Simulation summary

caesium peroxide [Immm] (+1% uniaxial strain parallel to [001]) was studied in HSE06@PBE, where its theoretical E_g (direct) equals 3.473 eV.

Within PBE, B1 lead monotelluride (-0.75% uniaxial strain parallel to [111]) is found to have a theoretical E_g (direct) of 0.822 eV. In the lab, unstrained PbTe (rocksalt, Fm-3m) shows a smallest direct gap of 0.32 eV (300 K, direct).